First-principles data

ωB97M-V//r2SCAN+rVV10 run on hydroxylated α-cristobalite SiO2(101) with 4.9 single silanols per nm², reaction O-Ta(NMe2)4* + OH → O-Ta(NMe2)3(OH)* + NMe2 (ligand's substitution by a radical; following O-H* + Ta(NMe2)5 → O-Ta(NMe2)4* + HNMe2; the grafted Ta is bonded to one O of the surface), 1.63 nm² cell (remark: not checked against measurements) finished: ΔE_rxn from the separated reactants to the separated products = -1.63 eV, reaction energy ΔE, separated reactants → adsorbed products (before desorption) = -1.93 eV, E_des of the gaseous product = 0.30 eV
optB88-vdW//rev-vdW-DF2 run on Ir(CH2CHCH2)* → Ir(CH2CCH2)* + H* on Ir(111) precovered with 5.8 N/nm², 1.03 nm² cell (remark: this method puts whole depositions too far uphill) finished: energy change of the surface reaction, each species adsorbed on its own = 1.11 eV
ωB97M-V//r2SCAN+rVV10 run on (100)-oriented NiO with a clean surface, etch step *Ni + *OH + HF(g) → *Ni-F + H2O(g) (HF turning OH into H2O; once the site has reacted with 1 HF), 1.38 nm² cell (remark: not checked against measurements; no Hubbard U; other bonds change too) finished: energy of the separated products relative to the separated reactants, at the most favourable site found = 0.12 eV
RPBE//r2SCAN+rVV10 run on a-InGaZnO4 (6.9 OH/nm²), reaction O-H* + Zr(NEtMe)4 → O-Zr(NEtMe)3* + HNEtMe (first ligand exchange), 1.16 nm² cell (remark: not checked against measurements; one patch of a glass that a learned potential made; the path is probably at a poor site) finished: ΔE_rxn (separated reactants → separated products) = -0.56 eV, ΔE (separated reactants → adsorbed products, before desorption) = 0.37 eV, desorption energy E_des of the gaseous product = -0.93 eV
r2SCAN+rVV10 run on vitreous La2Hf2O7, reaction Hf-O + NH3 → Hf-NH2 + H-O of one molecule with one Hf-O bond, at one 1.99 Å bond picked for a low product, with the attacked Hf bonded to 5 O, and the leaving O to 2 Hf and 2 La at angles of 95°, 124° and 127° to the bond (remark: this method missed its lab check on reaction energies; a learned potential made the glass; other bonds change too; the search is unsure in glasses with a metal; the attacked bond doesn't fully break) finished: overall reaction energy from the free gas molecule and guest-free glass to the product (negative if downhill) = -0.03 eV
optB88-vdW//rev-vdW-DF2 run on dissociation step *Rh(CH2CHCH2)(CO)2 → *Rh(CO)2 + *CH2CHCH2 on the (100) facet of Rh (remark: this method puts whole depositions too far uphill) finished: energy change of the surface reaction, each species adsorbed on its own = -0.44 eV
rev-vdW-DF2 run on elementary step ZrBr2* → ZrBr* + Br* on the Si-terminated ZrSi2(021) surface, axes c < a < b (remark: this method puts whole depositions too far uphill) finished: energy change of the surface reaction, each species adsorbed on its own = 0.05 eV
PBE0-D3(BJ) on r2SCAN+rVV10 geometries run on amorphous Si4O5N2, reaction Si-N + HCl → Si-Cl + H-N of one molecule with one Si-N bond, at one 1.73 Å bond picked as typical, with the attacked Si bonded to 2 O and 2 N, and the leaving N to 3 Si at angles of 107° and 129° to the bond (remark: the same calculation in r2SCAN+rVV10 missed its lab check on reaction energies; a learned potential made the glass; the attacked bond doesn't fully break) finished: overall reaction energy from the free gas molecule and guest-free glass to the product (negative if downhill) = 1.06 eV
PBE0-D3(BJ) on r2SCAN+rVV10 geometries run on vitreous GeSe, reaction Ge-Se + NH3 → Ge-NH2 + H-Se of one molecule with one Ge-Se bond, lowest found in a search over such bonds (remark: the same calculation in r2SCAN+rVV10 missed its lab check on reaction energies; a learned potential made the glass) finished: overall reaction energy from the free gas molecule and guest-free glass to the product (negative if downhill) = 0.52 eV
r2SCAN on r2SCAN+rVV10 geometries run on amorphous Hf2Si2O5N2, reaction Si-N + HCl → Si-Cl + H-N of one molecule with one Si-N bond, at one 1.78 Å bond picked for a low product and as typical, with the attacked Si bonded to 3 O and 1 N, and the leaving N to 3 Si at angles of 116° and 120° to the bond (remark: the same calculation in r2SCAN+rVV10 missed its lab check on reaction energies; a learned potential made the glass; the search is unsure in glasses with a metal; the molecule falls apart with no barrier) finished: overall reaction energy from the free gas molecule and guest-free glass to the product (negative if downhill) = -0.83 eV
r2SCAN+rVV10 run on otherwise clean Si(001)-(2×1) surface, reaction CH3* + H* → CH4(g) (recombinative desorption) at facing atoms of two dimer rows (Ge-CH3 and Ge-H), 2.36 nm² cell (remark: not checked against measurements; a bare dimer is flat rather than buckled in some state; a state with two lone dangling bonds may have a lower, spin-polarized form) finished: reaction energy to the separated products = 0.81 eV
rev-vdW-DF2//r2SCAN+rVV10 run on (110)-oriented InAs with a clean surface, etch step (*As)2(*AsH)InBr → the surface without it + InBr(g) (InBr leaving; once the site has reacted with 1 HBr), 1.57 nm² cell (remark: not checked against measurements) finished: reaction energy to the separated products = 1.94 eV
optB88-vdW//rev-vdW-DF2 run on the reaction CH3CH2OH* → CH3CH2O* + H* on Ru(0001) precovered with 3.1 Me-amd per nm², 1.59 nm² cell, Me-amd: N,N'-dimethylacetamidinate (remark: not checked against measurements) finished: energy change of the surface reaction, each species adsorbed on its own = -0.25 eV
RPBE//r2SCAN+rVV10 run on otherwise clean adatom-reconstructed Ge(111)-2×2 surface, reaction F* + H* → HF(g) (recombinative desorption) at an adatom and the nearest rest atom (Ge-F and Ge-H), 1.66 nm² cell (remark: not checked against measurements) finished: reaction energy to the separated products = 0.74 eV, E_rxn, adsorbed final state, no desorption = 0.62 eV, E_des of the gaseous product = 0.13 eV
r2SCAN+rVV10//rev-vdW-DF2 run on reaction Pt(CH3)2(Cp)* → Pt(CH3)2* + (Cp)* on Pt(111) (remark: this method puts whole depositions too far uphill; an adsorbate's ring lies on the surface, and has nearly left its metal) finished: energy change of the surface reaction, each species adsorbed on its own = -0.44 eV
HSE06-D3(BJ)//r2SCAN+rVV10 run on hydroxylated monoclinic HfO2 (-111) with terminal and bridging OH densities of 2.3 and 2.3 nm⁻² respectively, reaction O-H* + SiH(NMe2)3 → O-SiH(NMe2)2* + HNMe2 (first ligand exchange), 1.31 nm² cell (remark: not checked against measurements; other bonds change too; the by-product is still bonded) finished: ΔE (separated reactants → adsorbed products, before desorption) = -1.16 eV
r2SCAN+rVV10 run on amorphous Si2N2O terminated with 1.7 NH2, 3.4 OH and 3.4 NH groups per nm², etch step (*NH)2(*O)Si(OH) + HCl(g) → (*NH)2(*O)SiCl + H2O(g) (HCl replacing OH), at the Si that starts bonded to O at 1.62, O at 1.66, N at 1.70 and N at 1.73 Å, whose 1.62 Å bond breaks, 1.18 nm² cell (remark: not checked against measurements; its edge-sharing tetrahedra may be unusually reactive; one patch of a glass that a learned potential made; one site of one small amorphous model; the surface is metastable, as it has a lower form) finished: ΔE (separated reactants → separated products) = 0.24 eV, energy of the adsorbed products relative to the separated reactants = -0.21 eV, desorption energy of the gas-phase product = 0.45 eV
rev-vdW-DF2 run on the reaction N(CH3)2* → CH3NCH2* + H* on Si/Ti-terminated Ti5Si3(0001) (remark: not checked against measurements; the program warned about an electronic state) finished: energy change of the surface reaction, each species adsorbed on its own = -1.29 eV
r2SCAN+rVV10 run on vitreous As2Se3, reaction As-As + HCl → As-Cl + H-As of one molecule with one As-As bond, at one 2.52 Å bond picked as typical, with the attacked As bonded to 2 Se and 1 As, and the leaving As to 2 Se and 1 As at angles of 93° and 106° to the bond (remark: this method missed its lab check on reaction energies; a learned potential made the glass) finished: overall reaction energy from the free gas molecule and guest-free glass to the product (negative if downhill) = 0.13 eV
rev-vdW-DF2 run on reaction HBr* → Br* + H* on Al-terminated γ-TiAl(110) precovered with 7.3 Br per nm², 1.37 nm² cell (remark: not checked against measurements; the surface itself rearranges; an adsorbed state may be short-lived; the layer has a lower arrangement that the search missed; may include a further rebuilding of the surface) finished: energy change of the surface reaction, each species adsorbed on its own = -1.89 eV
r2SCAN+rVV10 run on hydroxylated α-Al2O3(0001), with 15.3 bridging OH per nm², reaction O-H* + O-Ta(OH)4* → (O)2Ta(OH)3* + H2O (condensation; following O-H* + TaCl5 → O-TaCl4* + HCl and then O-TaCl4* + H2O → O-TaCl3(OH)* + HCl and then O-TaCl3(OH)* + H2O → O-TaCl2(OH)2* + HCl and then O-TaCl2(OH)2* + H2O → O-TaCl(OH)3* + HCl and then O-TaCl(OH)3* + H2O → O-Ta(OH)4* + HCl; the grafted Ta is bonded to one O and two OH of the surface), 1.37 nm² cell (remark: not checked against measurements) finished: reaction energy to the separated products = 0.85 eV, E_rxn to the separated products, at the best site found = 0.48 eV, E_adsorbed products − E_reactants, before desorption = 0.42 eV, desorption energy E_des of the gaseous product = 0.43 eV
RPBE//rev-vdW-DF2 run on HCOOH* → HCO* + OH* on (CH3)3CN-precovered Mo(321) (3.0 (CH3)3CN/nm²), 1.67 nm² cell (remark: not checked against measurements; the layer rearranges into a lower form than its reference; the layer has a lower arrangement that the search missed; the search may have missed a lower arrangement of the layer) finished: energy change of the surface reaction, each species adsorbed on its own = -2.07 eV
rev-vdW-DF2 run on reaction Al(dmap)Cl2* → AlCl2* + dmap* on Al/Cu-terminated θ-CuAl2(101), dmap: 1-dimethylamino-2-propoxide (remark: this method puts whole depositions too far uphill) finished: energy change of the surface reaction, each species adsorbed on its own = 0.58 eV
r2SCAN on r2SCAN+rVV10 geometries run on vitreous Al3O3N, reaction Al-O + HBr → Al-Br + H-O of one molecule with one Al-O bond, at one 1.95 Å bond picked for a low transition state, with the attacked Al bonded to 4 O and 1 N, and the leaving O to 3 Al at angles of 109° and 138° to the bond (remark: the same calculation in r2SCAN+rVV10 missed its lab check on reaction energies; a learned potential made the glass; other bonds change too; the search is unsure in glasses with a metal; the molecule falls apart with no barrier) finished: overall reaction energy from the free gas molecule and guest-free glass to the product (negative if downhill) = 1.69 eV
HSE06-D3(BJ)//r2SCAN+rVV10 run on H-terminated Ge(110), reaction H* + H* → H2(g) (recombinative desorption) at two top atoms that face each other across a trough (Ge-H and Sn-H), 1.36 nm² cell (remark: not checked against measurements) finished: reaction energy to the separated products = 1.44 eV, E_rxn, adsorbed final state, no desorption = 1.36 eV, E_des of the gaseous product = 0.08 eV
optB88-vdW//rev-vdW-DF2 run on reaction Al(Me-amd)Cl* → AlCl* + Me-amd* on Al/Cu-terminated η2-CuAl(001) (axes b < c < a), Me-amd: N,N'-dimethylacetamidinate (remark: this method puts whole depositions too far uphill) finished: energy change of the surface reaction, each species adsorbed on its own = 0.51 eV
r2SCAN on r2SCAN+rVV10 geometries run on amorphous ZnSnO3, reaction Sn-O + H2 → Sn-H + H-O of one molecule with one Sn-O bond, at one 1.96 Å bond picked for a low transition state, with the attacked Sn bonded to 5 O, and the leaving O to 2 Zn and 1 Sn at angles of 104° and 124° to the bond (remark: the same calculation in r2SCAN+rVV10 missed its lab check on reaction energies; a learned potential made the glass; the search is unsure in glasses with a metal; reducing the cations instead may be far more favourable; the attacked bond doesn't fully break; the energy may include a settling of the glass) finished: overall reaction energy from the free gas molecule and guest-free glass to the product (negative if downhill) = 0.53 eV
rev-vdW-DF2 run on CHC* → CH* + C* over the Si-terminated HfSi(210) surface, axes b < c < a (remark: not checked against measurements; the surface itself rearranges) finished: energy change of the surface reaction, each species adsorbed on its own = 0.26 eV
r2SCAN+rVV10//rev-vdW-DF2 run on reaction Cu(P(CH3)3)(acac)* → Cu(CH3C(O)CHC(CH2)O)(P(CH3)3)* + H* on Cu(111), acac: acetylacetonate (remark: this method puts whole depositions too far uphill) finished: energy change of the surface reaction, each species adsorbed on its own = 0.06 eV
r2SCAN+rVV10//rev-vdW-DF2 run on reaction HfCp(NH)* → Hf(NH)* + (Cp)* on Hf/N-terminated HfN(100) (remark: this method puts whole depositions too far uphill) finished: energy change of the surface reaction, each species adsorbed on its own = 1.10 eV
rev-vdW-DF2//r2SCAN+rVV10 run on otherwise clean InN(10-10), reaction OH* + H* → O* + H2(g) (elimination from an adsorbed fragment; the group's H leaves with the other site's H) at two bonded surface atoms (In-OH and N-H), 1.61 nm² cell (remark: not checked against measurements; its electronic state is in doubt; the path's product lies well above the lowest; the surface rearranged as it relaxed) finished: E_rxn, adsorbed final state, no desorption = 4.58 eV, E_des of the gaseous product = 0.08 eV
RPBE//rev-vdW-DF2 run on elementary step PF2* + * → PF* + F* on Mo5Si3(110) with Si termination (remark: not checked against measurements) finished: energy change of the surface reaction, each species adsorbed on its own = 0.00 eV